Calculated properties

crystal & space group & case & method & remark & electron affinity χ [eV] & measured \\
\hline
Ca1 H1 P1 Zn1 & R$\bar{3}$m & (11$\bar{2}$0) facet, 8.0 Å thin film & hybrid DFT (HSE06) & - & 2.37 & - \\
Ba1 Mg1 S2 & Pnma & (100) facet, 14.3 Å thin film & DFT (PBEsol) & - & 4.03 & - \\
manganese dioxide (MnO$_{2}$) & Fd$\bar{3}$m & (001) facet, 6.0 Å thin film & r2SCAN+rVV10 & not the ground state & 5.34 & MnO2 (β, P42/mnm): electron affinity 5.29 eV (pyrolytic, n-type, high vacuum after heat treatment) \\
CuBiO3 & - & (001) film, about 13 Å thick (on the ordered crystal's own axes) & hybrid DFT (HSE06) & - & 4.41 & - \\
Cs3 O2 S2 V1 & Imm2 & (100) facet, 13.0 Å thin film & DFT (r2SCAN) & - & 2.00 & - \\
Br1 I2 La1 & Cmcm & ultrathin sheet, layer count 1 & rMS-RPBEl & - & 3.40 & - \\
tin monosulfide (SnS) & Cmc2$_{1}$ & ultrathin sheet, 3-layer slab & hybrid DFT (HSE06) & - & 3.16 & SnS (Pnma): electron affinity 3.65 eV (single crystal, 300 K, XPS and IPES) \\
Fe2 O7 P1 V1 & - & slab model of the (010) surface, t$_{film}$ ≈ 8 Å, surface ∥ parent {11-20}_hex, S replacing the outermost O & DFT (PBEsol) & - & 5.41 & - \\
Al1 As2 Ga5 P4 & Cm & (010) facet, 17.5 Å thin film & r2SCAN+D3(BJ)-ATM & - & 4.17 & - \\
Ga2GeTe & I-42d & (110) surface, 8.4 Å film & DFT (r2SCAN) & - & 3.98 & - \\
calcium iodide (CaI$_{2}$) & - & ultrathin sheet & hybrid DFT (HSE06) & - & 2.36 & - \\
Ba2 Bi1 O6 Sb1 & C2/m & (010) facet, 12.0 Å thin film & r2SCAN+D4 & - & 3.05 & - \\